Simulation summary

Rb3KIn4Bi4H4 in R3m, on the lattice of Rb3KIn4Sb4H4; HSE06 (remark: doubtful); hole mass (harmonic mean over directions) 0.090 m_e
KCoO<sub>2</sub> in R-3m; LDA (remark: doubtful); hole mass (harmonic mean over directions) 5.696 m_e
AcCd<sub>2</sub>BiO<sub>6</sub> in R3; mBJ; hole mass (harmonic mean over directions) 2.761 m_e
MgHg<sub>2</sub>Zn<sub>2</sub>S<sub>5</sub> in C222<sub>1</sub>; SOGGA; hole mass (harmonic mean over directions) 0.324 m_e
ZrTi<sub>3</sub>O<sub>8</sub> in Pm, +2.4% uniaxial deformation along [010]; SG4; hole mass (harmonic mean over directions) 1.558 m_e; energy relative to the unstrained cell 5.683 meV/atom; uniaxial stress, positive in tension 6.307 GPa
Cs2NaScCl6 double perovskite in Fm-3m, -2% biaxial strain in the (001) plane; HSE06 (remark: doubtful); hole mass (harmonic mean over directions) 1.638 m_e
C6H5AsO3 in P21/m, at 1 GPa; vdW-DF3-opt1 (remark: doubtful); hole mass (harmonic mean over directions) 2.916 m_e
K<sub>2</sub>Li<sub>2</sub>HfS<sub>4</sub> in C2/m, +3.38% shear, axes [010] and [001]; GAM (remark: doubtful); hole mass (harmonic mean over directions) 0.840 m_e
Sr<sub>2</sub>TeCl<sub>2</sub> in P-3m1; HSE06+D3(BJ) (remark: doubtful); hole mass (harmonic mean over directions) 0.755 m_e
triclinic tetrathiafulvalene (C<sub>6</sub>H<sub>4</sub>S<sub>4</sub>); PBEsol+D3(BJ); hole mass (harmonic mean over directions) 2.553 m_e
arsenic pentachloride in P2<sub>1</sub>/c, same cell size and shape as SbCl<sub>5</sub>; LDA (remark: doubtful); hole mass (harmonic mean over directions) 5.330 m_e
silicon dioxide in P2<sub>1</sub>; LDA (remark: doubtful); hole mass (harmonic mean over directions) 2.198 m_e
Sc<sub>2</sub>YAlN<sub>4</sub> in Cmm2; PBEsol (remark: doubtful: it relaxed to a cell whose proportions differ from the given one's by over 8%); hole mass (harmonic mean over directions) 0.505 m_e; energy relative to the P4mm order -30.68 meV/atom
C<sub>6</sub>H<sub>4</sub>FNO<sub>2</sub> in P1, under 2 GPa; LDA; hole mass (harmonic mean over directions) 4.408 m_e
Ba<sub>2</sub>SnWS<sub>6</sub> in Pmn2<sub>1</sub>; LAK; hole mass (harmonic mean over directions) 0.911 m_e
InAl4N5 in Imm2; N12 (remark: doubtful); hole mass (harmonic mean over directions) 1.158 m_e
K<sub>4</sub>NaLiB<sub>2</sub>P<sub>4</sub> in Cm; r2SCAN; hole mass (harmonic mean over directions) 1.167 m_e; median energy of the optical transitions 4.583 eV
MgAg<sub>2</sub>ZrSe<sub>4</sub> in I-4, biaxially strained by +3.6% in the (001) plane; r2SCAN; hole mass (harmonic mean over directions) 1.106 m_e; energy relative to the unstrained cell 6.681 meV/atom; mean in-plane stress, positive in tension 1.079 GPa
COSe in R3m; PBEsol+D3(BJ); hole mass (harmonic mean over directions) 2.874 m_e
C24H16F4I2N2 in P-1, +2.4% uniaxial strain along [010]; MS-PBEl (remark: doubtful); hole mass (harmonic mean over directions) 3.091 m_e
zircon-type ScPO4 in I41/amd, +0.8% uniaxial strain along [100]; mBJ (remark: doubtful); hole mass (harmonic mean over directions) 3.284 m_e
PbCd<sub>2</sub>SeTe<sub>2</sub> in P3m1, under 1 GPa; r2SCAN; hole mass (harmonic mean over directions) 0.360 m_e
CuCPS in R3m; mBEEF; hole mass (harmonic mean over directions) 0.578 m_e
LiCd<sub>2</sub>ScTe<sub>4</sub> in I-42m; PBEsol (remark: doubtful); hole mass (harmonic mean over directions) 0.734 m_e
C<sub>6</sub>Cl<sub>4</sub>O<sub>6</sub>Ru<sub>2</sub> in C2/m, under 2 GPa; LDA (remark: doubtful); hole mass (harmonic mean over directions) 3.897 m_e
In<sub>4</sub>AlP<sub>4</sub>Sb in Imm2; r2SCAN (remark: doubtful); hole mass (harmonic mean over directions) 0.186 m_e
CsKO<sub>2</sub> in C2/c; HLE17; hole mass (harmonic mean over directions) 5.000 m_e
C<sub>8</sub>H<sub>18</sub>N<sub>2</sub>Se<sub>4</sub> in C2/m; rVV10 (remark: doubtful); hole mass (harmonic mean over directions) 2.398 m_e
BeTe in F-43m, +1.6% biaxial strain in the (111) plane; HLE17; hole mass (harmonic mean over directions) 0.361 m_e
NaAg<sub>2</sub>PS<sub>4</sub> in I-42m; PBEsol; hole mass (harmonic mean over directions) 0.678 m_e
RaAgSF in P4/nmm, +3% [001] uniaxial strain, lateral dimensions fixed; r2SCAN; hole mass (harmonic mean over directions) 0.833 m_e; energy relative to the unstrained cell 3.748 meV/atom; uniaxial stress, positive in tension 1.999 GPa
Al<sub>3</sub>In<sub>2</sub>P<sub>2</sub>Sb<sub>3</sub> in Cm, same cell size and shape as Al<sub>3</sub>In<sub>2</sub>As<sub>2</sub>Sb<sub>3</sub>; optB88-vdW; hole mass (harmonic mean over directions) 0.121 m_e